DFT results

| Formula | Space group | Method | Formation enthalpy [eV per atom] |
|---|---|---|---|
| Al₂GaMn₂ | P4/m | DFT-PBE | -0.18 |